Computed values

Al4As6BIn (space group No. 156) by DFT-PBEsol → minimum optical phonon frequency ω_min at the Γ point (imaginary modes negative) 35.68 1/cm
Cu2ZnSnSe3Te (space group Cm) by SevenNet-l3i5 (machine-learned potential) → minimum optical phonon frequency ω_min at the Γ point (imaginary modes negative) 50.23 1/cm
S2TeY2 (space group No. 164) by PET-OMat-S (machine-learned potential) → minimum optical phonon frequency ω_min at the Γ point (imaginary modes negative) 78.31 1/cm
ScAsO3 (space group R3m) by DFT-PBEsol → minimum optical phonon frequency ω_min at the Γ point (imaginary modes negative) 163.2 1/cm, orientationally averaged electronic relative permittivity εr,∞ 4.105, static refractive index n(0) averaged over directions 2.026, optical birefringence (extraordinary minus ordinary) -0.139
Mo3Co2Cu3 (space group R32) by MACE-MPA-0 (machine-learned potential) → minimum optical phonon frequency ω_min at the Γ point (imaginary modes negative) 102.8 1/cm
α-cristobalite GeO2 by hybrid DFT (HSE06) → minimum optical phonon frequency ω_min at the Γ point (imaginary modes negative) 61.66 1/cm
AlCo2Cu2Ti2Zn (space group No. 115) by DFT-PBEsol → minimum optical phonon frequency ω_min at the Γ point (imaginary modes negative) 92.49 1/cm
Ca2NbIrO6 (space group Fm-3m) by SevenNet-l3i5 (machine-learned potential) → minimum optical phonon frequency ω_min at the Γ point (imaginary modes negative) -218.3 1/cm
GaRhZr (space group No. 187) by hybrid DFT (HSE06) → minimum optical phonon frequency ω_min at the Γ point (imaginary modes negative) 99.13 1/cm
C52H46O4 (space group No. 2), at 3 GPa by rVV10 → minimum optical phonon frequency ω_min at the Γ point (imaginary modes negative) 48.02 1/cm
ordered ZnGe0.5Sn0.5As2 (space group No. 121) by MACE-MPA-0 (machine-learned potential) → minimum optical phonon frequency ω_min at the Γ point (imaginary modes negative) 64.03 1/cm
PtNi4 (space group Immm) by EAM (force field) → minimum optical phonon frequency ω_min at the Γ point (imaginary modes negative) 82.21 1/cm
MgPtSn (space group F-43m) by hybrid DFT (HSE06) → minimum optical phonon frequency ω_min at the Γ point (imaginary modes negative) 143.3 1/cm
ordered Hg0.375Zn0.625S0.75Se0.25 (space group No. 156) by MACE-MPA-0 (machine-learned potential) → minimum optical phonon frequency ω_min at the Γ point (imaginary modes negative) 17.53 1/cm
Ag4CuNiW2 (space group No. 129) by MACE-MPA-0 (machine-learned potential) → minimum optical phonon frequency ω_min at the Γ point (imaginary modes negative) -38.64 1/cm
BC2Sc2 (space group No. 139), +1.5% biaxial strain in the (001) plane, other dimensions held by MACE-MPA-0 (machine-learned potential) → minimum optical phonon frequency ω_min at the Γ point (imaginary modes negative) 194.7 1/cm